r2SCAN run on CrCu8 intermetallic in I4/mmm (remark: without LO-TO splitting) finished: highest zone-center phonon frequency = 254 cm-1
PBEsol run on ordered Cd0.5Zn1.5SnO4 in R-3m finished: formation energy = -1.40 eV/atom